Relaxed structures from a DFT study of Au on Si's site next to interstitial O in Si (Fd-3m)

They can include metastable forms and reference structures, such as a clean host or a free molecule. Learned potentials proposed many of the starting structures, and made any amorphous part.

A periodic cell (AuOSi255, charge +1), relaxed in HSE06:
257
Lattice="-10.8781 10.8781 10.8781 10.8781 -10.8781 10.8781 10.8781 10.8781 -10.8781" pbc="T T T"
Si 9.515 9.524 -9.515
Si 10.875 8.161 -8.16
Si 8.16 10.888 -8.156
Si 6.802 9.523 -6.793
Si 13.59 8.159 -5.451
Si 5.438 5.443 -5.428
Si 8.166 8.162 -5.44
Si 5.437 10.866 -5.422
Si 8.153 13.6 -5.441
Si 4.074 4.091 -4.061
Si 6.812 6.796 -4.078
Si 12.238 6.797 -4.09
Si 4.073 9.504 -4.057
Si 9.526 9.525 -4.086
Si 6.8 12.234 -4.075
Si 4.07 14.943 -4.063
Si 5.447 2.722 -2.717
Si 8.188 5.434 -2.733
Si 13.592 5.433 -2.73
Si 2.709 5.455 -2.688
Si 5.464 8.155 -2.702
Si 10.887 8.164 -2.73
Si 8.17 10.881 -2.722
Si 5.437 13.581 -2.708
Si 2.719 16.313 -2.709
Si 4.081 1.375 -1.354
Si 6.884 4.024 -1.381
Si 12.241 4.062 -1.376
Si 17.653 4.08 -1.361
Si 4.227 6.665 -1.352
Si 9.539 6.797 -1.369
Si 14.942 6.797 -1.365
Si 6.828 9.512 -1.353
Si 1.357 14.955 -1.352
Si 6.802 14.952 -1.364
Si 4.077 17.674 -1.352
Si 1.354 4.154 -1.276
Si 4.073 12.216 -1.345
O 1.885 8.616 -0.457
Si -0.001 0.007 0.006
Si 5.441 0.003 -0.002
Si 2.726 2.738 0.021
Si 8.211 2.681 -0.001
Si 13.594 2.709 -0.005
Si 18.999 2.709 -0.004
Si 5.577 5.354 0.013
Si 10.891 5.432 -0.01
Si 16.293 5.435 -0.001
Si 8.193 8.157 0.002
Si 5.464 10.861 0.003
Si 2.721 13.592 0.001
Si 0.003 16.314 0.013
Si 3.104 7.866 0.294
Si 1.353 12.224 1.34
Si 6.84 1.327 1.351
Si 12.244 1.347 1.359
Si 1.36 1.369 1.361
Si 17.656 1.351 1.368
Si 4.202 4.005 1.35
Si 9.545 4.069 1.355
Si 14.944 4.071 1.362
Si 6.864 6.785 1.374
Si 12.241 6.804 1.355
Si 9.539 9.527 1.362
Si 6.812 12.237 1.363
Si -1.364 14.954 1.364
Si 4.083 14.952 1.357
Si 1.36 17.677 1.364
Au 1.382 6.64 1.518
Si 4.227 9.511 1.494
Si 16.322 -2.716 2.725
Si 2.719 0.004 2.715
Si 8.179 -0.024 2.717
Si 13.597 -0.011 2.724
Si 0.008 2.748 2.704
Si 5.509 2.666 2.741
Si 10.893 2.713 2.717
Si 16.296 2.706 2.727
Si 8.204 5.425 2.734
Si 13.593 5.441 2.718
Si -0.166 8.153 2.665
Si 10.891 8.169 2.726
Si 2.71 10.847 2.704
Si 8.188 10.892 2.725
Si 0.002 13.584 2.713
Si 5.438 13.587 2.716
Si -2.722 16.317 2.724
Si 2.72 16.311 2.713
Si 2.984 5.399 2.76
Si 5.578 8.146 2.805
Si 1.39 4.133 4.026
Si 1.354 9.434 4.005
Si 9.514 -4.083 4.083
Si 14.961 -4.076 4.085
Si 1.356 -1.354 4.072
Si 6.775 -1.359 4.053
Si 12.235 -1.367 4.082
Si 14.948 1.343 4.094
Si -1.354 1.381 4.072
Si 4.083 1.357 4.074
Si 9.524 1.359 4.069
Si 6.834 4.071 4.088
Si 12.241 4.08 4.078
Si 17.643 4.066 4.092
Si -1.419 6.784 4.085
Si 9.545 6.804 4.09
Si 14.944 6.797 4.088
Si 6.884 9.539 4.135
Si -1.362 12.224 4.066
Si 4.074 12.22 4.068
Si 1.362 14.948 4.068
Si -4.082 14.957 4.085
Si 6.796 14.952 4.08
Si -1.358 17.676 4.078
Si 4.071 17.677 4.069
Si 4.202 6.809 4.154
Si 8.114 -2.724 5.403
Si 13.599 -2.72 5.444
Si 0.002 0.013 5.428
Si 5.43 -0.003 5.434
Si 10.871 0.001 5.427
Si 2.731 2.746 5.413
Si 8.177 2.713 5.446
Si 13.592 2.72 5.438
Si 10.893 5.441 5.446
Si 0.008 5.455 5.411
Si 2.726 8.138 5.421
Si -2.757 8.162 5.45
Si -0.008 10.83 5.397
Si 5.447 10.876 5.437
Si -2.717 13.59 5.435
Si 2.717 13.582 5.425
Si 0.008 16.312 5.426
Si 5.422 16.309 5.426
Si 10.88 -5.432 5.453
Si 5.509 5.418 5.493
Si 16.296 5.431 5.452
Si 8.211 8.16 5.478
Si 9.443 -1.335 6.734
Si 9.516 -6.785 6.813
Si 6.767 -4.075 6.781
Si 12.231 -4.059 6.813
Si 4.064 -1.357 6.787
Si 1.361 1.382 6.777
Si 6.78 1.372 6.787
Si 12.22 1.371 6.788
Si -1.354 4.087 6.778
Si 4.083 4.085 6.802
Si 9.524 4.09 6.8
Si -4.1 6.791 6.808
Si 1.36 6.798 6.79
Si 6.841 6.808 6.832
Si 12.244 6.8 6.811
Si -6.804 9.525 6.808
Si -1.365 9.504 6.788
Si 4.081 9.513 6.784
Si 9.548 9.53 6.83
Si -4.078 12.235 6.795
Si 1.363 12.203 6.765
Si 6.8 12.242 6.802
Si -1.344 14.947 6.782
Si 4.07 14.948 6.789
Si 8.114 -5.441 8.14
Si 5.411 -2.72 8.146
Si 10.777 -2.695 8.071
Si 2.715 0.017 8.142
Si 8.124 0.014 8.145
Si 13.577 0.013 8.146
Si 0.002 2.731 8.146
Si -2.718 5.436 8.149
Si 2.72 10.866 8.147
Si 0.008 13.573 8.135
Si 10.87 -8.116 8.207
Si 5.43 2.725 8.162
Si 10.871 2.732 8.158
Si 2.719 5.444 8.155
Si 8.179 5.442 8.183
Si -5.449 8.16 8.166
Si -0.001 8.153 8.152
Si 5.441 8.16 8.156
Si 10.895 8.16 8.18
Si -8.158 10.89 8.171
Si -2.718 10.872 8.153
Si 8.16 10.884 8.164
Si 5.427 13.593 8.154
Si 12.018 -1.232 9.391
Si 9.513 -9.508 9.533
Si 9.439 -4.031 9.479
Si 1.361 -1.347 9.506
Si 6.749 -1.338 9.497
Si -1.352 1.367 9.512
Si 4.064 1.371 9.515
Si 9.443 1.424 9.494
Si 1.356 4.087 9.513
Si 6.775 4.106 9.518
Si -1.363 6.796 9.513
Si 4.075 6.807 9.515
Si 9.532 6.803 9.537
Si -9.512 9.526 9.531
Si -4.08 9.517 9.515
Si 1.366 9.506 9.51
Si 6.798 9.521 9.52
Si -1.33 12.207 9.507
Si 4.074 12.229 9.512
Si 10.711 -5.384 10.884
Si 2.713 -2.711 10.87
Si 8.084 -2.7 10.858
Si 0.009 0.011 10.873
Si 5.411 0.013 10.878
Si 10.777 0.088 10.854
Si -2.712 2.721 10.875
Si 2.712 2.732 10.877
Si 8.114 2.756 10.883
Si -5.434 5.434 10.875
Si -0.003 5.441 10.876
Si 5.426 5.456 10.881
Si -8.161 8.159 10.882
Si -2.72 8.155 10.875
Si 2.717 8.155 10.878
Si 8.158 8.162 10.882
Si 0.016 10.857 10.876
Si 5.429 10.87 10.877
Si 6.763 -4.077 12.236
Si 4.063 -1.354 12.24
Si 9.439 -1.321 12.189
Si 1.36 1.37 12.24
Si 6.767 1.377 12.234
Si -1.358 4.081 12.239
Si 4.071 4.09 12.238
Si -4.079 6.796 12.236
Si 1.36 6.794 12.238
Si 6.799 6.801 12.241
Si -6.803 9.522 12.23
Si -1.347 9.5 12.234
Si 4.077 9.511 12.241
Si 9.459 -6.804 12.252
Si 8.1 -5.447 13.606
Si 5.415 -2.718 13.602
Si 2.714 0.011 13.604
Si 8.115 0.018 13.599
Si 0.008 2.732 13.603
Si 5.422 2.733 13.605
Si -2.722 5.435 13.598
Si 2.72 5.446 13.604
Si 0.003 8.146 13.601
Si -5.453 8.156 13.58
Si 6.775 -1.358 14.957
Si 1.363 -1.344 14.974
Si -1.344 1.377 14.968
Si 4.07 1.37 14.967
Si 1.362 4.091 14.967
Si 2.716 -2.714 16.328
Si 0.008 0.024 16.342
Si 5.427 0.005 16.322
Si -2.717 2.724 16.324
Si 2.717 2.734 16.333
Si 1.363 1.394 17.712

A periodic cell (AuOSi255, net moment 1 μB), relaxed in HSE06:
257
Lattice="-10.8781 10.8781 10.8781 10.8781 -10.8781 10.8781 10.8781 10.8781 -10.8781" pbc="T T T"
Si 11.995 9.523 -6.803
Si 9.458 12.287 -6.813
Si 8.102 8.173 -5.453
Si 10.772 10.945 -5.431
Si 8.121 13.629 -5.432
Si 11.884 7.123 -4.403
Si 9.507 4.105 -4.091
Si 6.771 6.802 -4.082
Si 9.387 9.607 -4.091
Si 6.749 12.275 -4.08
O 13.055 6.336 -3.612
Si 5.432 2.714 -2.712
Si 10.887 2.744 -2.734
Si 2.715 5.426 -2.706
Si 8.14 5.448 -2.729
Si 5.421 8.159 -2.713
Si 10.75 8.294 -2.741
Si 8.077 10.933 -2.7
Si 5.409 13.624 -2.713
Si 2.712 16.328 -2.712
Si 13.819 5.316 -2.596
Si 9.52 1.379 -1.372
Si 6.793 4.08 -1.36
Si 4.07 6.793 -1.351
Si 9.507 6.811 -1.385
Si 1.36 9.521 -1.353
Si 4.07 12.244 -1.355
Si 9.51 12.237 -1.361
Si 1.358 14.964 -1.352
Si 1.362 20.391 -1.354
Si 4.078 1.349 -1.345
Si 1.361 4.061 -1.341
Si 12.264 4.066 -1.347
Si 6.773 9.521 -1.348
Si 5.427 -0.012 0.025
Si 10.88 0.013 -0.012
Si 2.716 2.694 0.026
Si 8.154 2.722 -0.002
Si 13.614 2.706 0.013
Si 0.008 5.437 0.007
Si 5.432 5.432 0.005
Si 10.887 5.454 -0.025
Si 13.602 8.143 -0.017
Si 2.717 8.16 0.008
Si 8.152 8.159 -0.005
Si 0.006 10.885 0.008
Si 5.424 10.883 0.012
Si 10.883 10.868 -0.015
Si 2.718 13.606 0.007
Si -0.001 16.321 0.011
Si 2.717 19.035 0.012
Si -0.002 21.751 0
Si 9.52 4.092 1.341
Si 4.072 -1.384 1.396
Si 9.527 -1.352 1.351
Si 1.355 1.323 1.396
Si 6.799 1.356 1.364
Si 12.24 1.357 1.362
Si 17.662 1.365 1.355
Si -1.351 4.08 1.365
Si 4.078 4.065 1.37
Si 14.965 4.078 1.372
Si 1.363 6.797 1.369
Si 6.794 6.797 1.358
Si 12.238 6.801 1.353
Si -1.344 9.524 1.375
Si 4.07 9.522 1.37
Si 9.519 9.515 1.35
Si 1.36 12.249 1.368
Si 6.796 12.24 1.362
Si 4.08 14.967 1.365
Si 1.356 17.684 1.377
Si 8.17 0.002 2.718
Si 13.591 -0.003 2.722
Si 19.011 0.007 2.713
Si -0.002 2.719 2.725
Si 5.427 2.694 2.731
Si 10.88 2.732 2.707
Si 16.312 2.719 2.73
Si -2.697 5.438 2.745
Si 2.721 5.433 2.724
Si 8.154 5.434 2.713
Si 13.598 5.444 2.717
Si 0.008 8.16 2.731
Si 5.437 8.159 2.719
Si 10.874 8.155 2.714
Si -2.717 10.884 2.722
Si 2.717 10.887 2.729
Si 8.161 10.876 2.714
Si 0.005 13.613 2.73
Si 5.442 13.606 2.724
Si 2.746 16.348 2.741
Si -0.105 19.029 2.653
Si 2.688 -0.07 2.79
Si -1.49 17.688 3.991
Si 6.819 -1.361 4.08
Si 12.236 -1.363 4.083
Si 17.637 -1.346 4.065
Si 4.072 1.324 4.104
Si 9.527 1.369 4.071
Si 14.942 1.365 4.081
Si 1.362 4.074 4.085
Si 6.795 4.068 4.076
Si 12.235 4.088 4.074
Si -1.347 6.801 4.096
Si 4.081 6.796 4.079
Si 9.512 6.796 4.074
Si -4.079 9.523 4.079
Si 1.36 9.524 4.086
Si 6.799 9.519 4.075
Si 12.238 9.511 4.073
Si -1.359 12.247 4.082
Si 4.077 12.252 4.083
Si 1.372 14.988 4.08
Au 2.744 -2.57 5.289
Si -0.127 16.339 5.304
Si 8.175 -2.721 5.441
Si 13.591 -2.725 5.445
Si 10.881 0.007 5.437
Si 16.292 0.009 5.442
Si 2.717 2.708 5.441
Si 8.176 2.731 5.436
Si 13.588 2.73 5.439
Si 0.005 5.435 5.446
Si 5.44 5.433 5.436
Si 10.881 5.449 5.437
Si -2.721 8.162 5.441
Si 2.72 8.159 5.434
Si 8.157 8.156 5.436
Si -5.441 10.879 5.439
Si -0.004 10.884 5.443
Si 5.441 10.882 5.435
Si 10.886 10.867 5.438
Si -2.726 13.602 5.438
Si 5.481 0.003 5.457
Si 2.724 13.614 5.454
Si 6.834 -4.089 6.809
Si 12.238 -4.088 6.808
Si 4.181 -1.37 6.832
Si 9.529 -1.357 6.799
Si 14.945 -1.359 6.803
Si 1.356 1.343 6.792
Si 6.83 1.374 6.801
Si 12.236 1.366 6.801
Si -1.362 4.078 6.801
Si 4.08 4.071 6.795
Si 9.527 4.089 6.798
Si 14.939 4.098 6.799
Si -4.081 6.803 6.802
Si 1.362 6.799 6.794
Si 6.797 6.795 6.795
Si 12.24 6.804 6.799
Si -6.797 9.519 6.801
Si -1.366 9.524 6.802
Si 4.075 9.522 6.788
Si 9.531 9.502 6.796
Si -4.084 12.24 6.801
Si 1.36 12.245 6.797
Si 6.841 12.203 6.794
Si 4.182 14.877 6.813
Si 2.745 -0.021 8.127
Si 2.712 5.432 8.147
Si 0.003 8.161 8.149
Si 5.425 8.155 8.141
Si 8.183 -5.448 8.168
Si 5.498 -2.734 8.191
Si 10.884 -2.718 8.162
Si 8.174 0.002 8.163
Si 13.591 0.005 8.163
Si -0.001 2.708 8.154
Si 5.444 2.714 8.153
Si 10.88 2.727 8.162
Si -2.719 5.44 8.159
Si 8.159 5.439 8.157
Si -5.438 8.162 8.165
Si 10.883 8.152 8.163
Si -8.157 10.873 8.164
Si -2.725 10.884 8.164
Si 2.72 10.881 8.153
Si 8.181 10.853 8.16
Si 5.508 13.537 8.179
Si 6.828 -6.81 9.53
Si 9.533 -4.079 9.526
Si 1.372 -1.36 9.487
Si 6.835 -1.359 9.539
Si 4.08 1.355 9.508
Si 9.526 1.363 9.522
Si -4.082 4.083 9.519
Si 1.358 4.072 9.511
Si 6.797 4.078 9.515
Si -6.798 6.802 9.526
Si -1.351 6.799 9.508
Si 4.061 6.798 9.5
Si 9.516 6.797 9.52
Si -4.083 9.522 9.529
Si 1.357 9.523 9.51
Si 6.78 9.515 9.496
Si 4.087 12.226 9.519
Si 4.182 -4.093 9.6
Si 8.121 8.152 10.847
Si 8.174 -8.168 10.888
Si 5.508 -5.459 10.939
Si 8.186 -2.718 10.897
Si 5.442 -0.004 10.87
Si -2.721 2.721 10.88
Si 2.718 2.713 10.87
Si 8.157 2.718 10.876
Si -5.434 5.444 10.883
Si 0.002 5.435 10.871
Si 5.41 5.433 10.852
Si -2.702 8.162 10.866
Si 2.71 8.158 10.868
Si 5.434 10.868 10.878
Si 4.076 -1.364 12.223
Si 1.36 1.352 12.227
Si 6.796 1.358 12.235
Si -1.352 4.076 12.234
Si 4.07 4.074 12.232
Si 9.51 4.081 12.239
Si -4.048 6.796 12.223
Si 1.358 6.797 12.231
Si 6.749 6.8 12.201
Si 4.064 9.516 12.232
Si 9.458 9.532 12.189
Si 6.841 -4.075 12.273
Si 8.077 5.42 13.543
Si 5.441 -2.716 13.593
Si 2.717 -0.009 13.589
Si 0.006 2.711 13.591
Si 5.424 2.708 13.592
Si -2.704 5.435 13.596
Si 2.713 5.435 13.592
Si -5.397 8.141 13.595
Si 0.003 8.161 13.591
Si 5.414 8.156 13.589
Si 6.78 -6.777 14.961
Si 4.075 -4.068 14.954
Si -1.344 1.345 14.951
Si 4.07 1.35 14.954
Si -4.043 4.059 14.957
Si 1.36 4.072 14.954
Si 6.773 4.068 14.955
Si -6.696 6.765 14.967
Si -1.349 6.799 14.955
Si 4.067 6.794 14.957
Si 5.425 -5.422 16.32
Si 2.72 -2.714 16.317
Si -2.692 2.7 16.316
Si 2.717 2.712 16.316
Si -5.38 5.407 16.332
Si 0.006 5.436 16.315
Si 5.421 5.432 16.317
Si 1.363 1.351 17.679
Si -1.345 4.071 17.677
Si 4.07 4.07 17.683
Si 0.008 2.713 19.039
Si -1.351 1.354 20.396

A periodic cell (AuOSi255, charge -1), relaxed in HSE06:
257
Lattice="-10.8781 10.8781 10.8781 10.8781 -10.8781 10.8781 10.8781 10.8781 -10.8781" pbc="T T T"
Si 8.173 10.882 -8.174
Si 6.797 14.957 -6.798
Si 8.191 8.162 -5.481
Si 16.312 5.441 -5.438
Si 10.882 5.459 -5.423
Si 9.527 4.079 -4.077
Si 14.957 4.101 -4.051
Si 6.853 6.785 -4.143
Si 12.239 6.815 -4.066
Si 9.511 9.522 -4.08
Si 6.794 12.242 -4.085
Si 5.509 8.157 -2.826
Si 10.878 2.724 -2.706
Si 8.168 5.439 -2.73
Si 13.596 5.456 -2.701
Si 10.873 8.168 -2.716
Si 2.787 10.917 -2.75
Si 8.141 10.877 -2.717
Si 5.468 13.633 -2.719
Si 4.196 6.681 -1.585
Si 4.075 1.363 -1.359
Si 9.522 1.356 -1.352
Si 14.948 1.353 -1.352
Si 1.369 4.099 -1.362
Si 6.813 4.064 -1.377
Si 17.654 4.059 -1.36
Si 9.513 6.802 -1.359
Si 6.776 9.508 -1.362
Si 9.509 12.23 -1.358
Si 4.101 12.273 -1.402
Si 1.364 14.943 -1.357
Si 4.068 17.671 -1.354
Si 12.236 4.087 -1.349
O 3.194 7.686 -0.797
Si 0.006 0.006 -0.002
Si 5.432 0.006 0.006
Si 10.881 -0.004 0.006
Si 16.318 -0.001 0.003
Si 2.715 2.728 -0.004
Si 8.161 2.716 -0.001
Si 13.595 2.723 0.006
Si 5.451 5.426 -0.035
Si 10.871 5.445 0.006
Si 8.148 8.162 -0.004
Si 5.405 10.892 -0.015
Si 10.871 10.871 -0.002
Si 2.724 13.583 0.001
Si 8.15 13.595 -0.001
Si 0.004 16.31 -0.005
Si 5.436 16.315 0.002
Si 2.712 19.037 -0.005
Si 0.044 10.838 0.204
Si 2.352 8.52 0.307
Si 4.063 4.107 1.347
Si 6.769 6.814 1.347
Si 9.513 -1.356 1.364
Si 14.957 -1.359 1.362
Si 1.363 1.366 1.362
Si 6.79 1.371 1.364
Si 12.233 1.364 1.364
Si 17.682 1.364 1.355
Si -1.353 4.09 1.354
Si 9.505 4.087 1.364
Si 14.957 4.086 1.359
Si 12.234 6.811 1.354
Si -1.412 9.515 1.442
Si 9.51 9.514 1.362
Si 6.785 12.229 1.353
Si 1.364 12.293 1.444
Si -1.356 14.954 1.358
Si 4.075 14.951 1.36
Si 1.363 17.673 1.353
Si -1.349 20.398 1.35
Si 1.223 6.838 1.462
Si 4.034 9.653 1.461
Si 10.876 -2.718 2.72
Si 2.721 0.006 2.725
Si 8.153 0.009 2.723
Si 13.595 0.001 2.72
Si 0.001 2.727 2.718
Si 5.425 2.741 2.716
Si 10.868 2.724 2.722
Si 16.318 2.722 2.713
Si -2.721 5.44 2.726
Si 2.697 5.475 2.713
Si 8.135 5.453 2.716
Si 13.594 5.453 2.709
Si 5.4 8.181 2.712
Si 10.871 8.156 2.724
Si 8.149 10.876 2.717
Si 5.437 13.598 2.726
Si 2.721 16.318 2.72
Si 0.015 19.039 2.707
Si -0.093 8.169 2.84
Si -2.762 10.885 2.765
Si 2.708 10.971 2.841
Si -0.009 13.641 2.767
Si 4.076 -4.077 4.078
Si 14.952 -4.075 4.08
Si 1.36 -1.356 4.081
Si 6.784 -1.361 4.063
Si 12.238 -1.361 4.081
Si 17.696 -1.354 4.054
Si 9.528 1.35 4.091
Si -1.357 1.365 4.076
Si 4.085 1.367 4.084
Si 14.963 1.365 4.069
Si 1.361 4.089 4.077
Si 6.797 4.08 4.084
Si 12.238 4.095 4.061
Si 4.066 6.81 4.084
Si 9.51 6.793 4.084
Si -4.107 9.514 4.109
Si 1.343 9.534 4.124
Si 6.787 9.516 4.076
Si 12.233 9.517 4.081
Si -1.367 12.244 4.094
Si 9.511 12.233 4.076
Si 1.363 14.985 4.11
Si -1.337 17.675 4.057
Si -1.414 6.782 4.156
Si 4.095 12.291 4.157
Si 2.722 -2.714 5.442
Si 8.141 -2.72 5.412
Si 13.594 -2.717 5.447
Si -0.002 0.004 5.441
Si 5.451 0.004 5.443
Si 16.337 -0.001 5.409
Si -2.719 2.72 5.44
Si 2.719 2.725 5.44
Si 8.163 2.714 5.442
Si 13.597 2.739 5.41
Si 5.434 5.443 5.438
Si 10.873 5.427 5.443
Si 8.151 8.158 5.439
Si 13.591 8.155 5.441
Si 10.873 10.879 5.44
Si -2.724 13.601 5.448
Si 8.157 13.595 5.44
Si 10.888 -0.011 5.458
Si -0.001 5.43 5.46
Si -2.756 8.162 5.484
Si 2.714 8.163 5.458
Si -0.015 10.892 5.471
Si 5.447 10.878 5.46
Si 2.715 13.634 5.485
Si 6.798 -4.081 6.791
Si 12.212 -4.103 6.764
Si 4.086 -1.355 6.799
Si 9.522 -1.414 6.778
Si 14.976 -1.333 6.766
Si 6.828 1.343 6.816
Si 1.359 1.364 6.798
Si 12.29 1.36 6.774
Si -1.361 4.073 6.811
Si 4.087 4.075 6.803
Si 9.534 4.05 6.815
Si 14.958 4.08 6.791
Si -4.102 6.798 6.826
Si 1.361 6.794 6.813
Si 6.801 6.791 6.803
Si 12.233 6.792 6.799
Si -1.368 9.518 6.82
Si 4.082 9.516 6.813
Si 9.513 9.518 6.798
Si -4.079 12.228 6.801
Si 1.359 12.245 6.82
Si 6.804 12.238 6.811
Si 13.598 -5.512 8.053
Si 10.844 -2.793 8.13
Si -5.439 13.586 8.149
Si 10.878 -8.143 8.161
Si 8.123 -5.469 8.159
Si 5.447 -2.717 8.157
Si 2.721 0.004 8.156
Si 8.204 -0.034 8.163
Si -0.004 2.712 8.167
Si 5.454 2.709 8.157
Si 10.911 2.676 8.162
Si 2.725 5.431 8.166
Si 8.168 5.424 8.157
Si 13.594 5.431 8.157
Si -2.707 5.454 8.166
Si -5.457 8.16 8.177
Si 0.004 8.16 8.169
Si 5.445 8.152 8.166
Si 10.873 8.156 8.155
Si -2.725 10.877 8.172
Si 2.717 10.873 8.169
Si 8.165 10.88 8.167
Si 5.423 13.584 8.166
Au 12.097 -1.221 9.42
Si 9.525 -9.51 9.52
Si 4.085 -4.068 9.524
Si 9.483 -4.104 9.477
Si 1.358 -1.353 9.515
Si 6.813 -1.365 9.521
Si 9.608 1.27 9.548
Si 4.085 1.358 9.517
Si 6.829 4.048 9.523
Si -4.061 4.101 9.518
Si 1.359 4.074 9.522
Si -1.354 6.807 9.526
Si 4.092 6.785 9.524
Si 9.519 6.793 9.517
Si -4.088 9.519 9.529
Si 1.365 9.512 9.527
Si 6.802 9.518 9.522
Si 12.231 9.519 9.515
Si 8.16 -8.152 10.877
Si 5.441 -5.437 10.88
Si 10.862 -5.409 10.864
Si 2.718 -2.712 10.873
Si 8.175 -2.725 10.878
Si 5.446 -0.005 10.873
Si 2.721 2.714 10.877
Si 8.207 2.671 10.873
Si -0.001 5.436 10.881
Si 5.459 5.418 10.877
Si 2.728 8.148 10.882
Si -2.723 8.161 10.884
Si 8.163 8.156 10.878
Si 6.806 -4.075 12.238
Si 4.083 -1.364 12.231
Si 1.357 1.348 12.228
Si 6.802 1.355 12.235
Si -1.366 4.072 12.233
Si 4.079 4.078 12.236
Si -4.087 6.798 12.237
Si 1.358 6.798 12.24
Si 6.799 6.798 12.236
Si -6.811 9.521 12.233
Si 5.438 -2.721 13.598
Si 2.716 -0.016 13.585
Si -0.005 2.703 13.581
Si 5.44 2.714 13.587
Si -2.723 5.437 13.592
Si 2.719 5.437 13.595
Si 8.163 5.437 13.587
Si -5.452 8.162 13.588
Si 5.44 8.158 13.595
Si 4.081 1.336 14.935
Si 1.353 4.058 14.931
Si 6.805 4.072 14.943
Si -1.365 6.792 14.947
Si 4.076 -4.076 14.956
Si -4.08 4.08 14.958
Si 5.436 -5.435 16.318
Si 5.419 -0.005 16.332
Si 2.715 2.686 16.275
Si 0 5.416 16.286
Si 5.446 5.431 16.292
Si 4.093 4.024 17.613
Si 4.063 -1.362 17.689
Si 1.355 1.365 17.676
Si -1.365 4.082 17.671
Si 2.709 0.004 19.04
